Calculated properties

PBEsol run on ordered Mg0.75Zn0.25Se (space group R-3m), neutral Va_Mg defect (site 1 of 2), 32-atom cell finished: average nearest-neighbor outward relaxation at the defect site = 0.031 Å, largest displacement of a host atom = 0.077 Å
PET-MAD-S 1.6 (machine-learned potential) run on lautite (CuAsS) (space group Pnma), (001) surface, 8.1 Å film finished: surface energy = 1.11 J/m2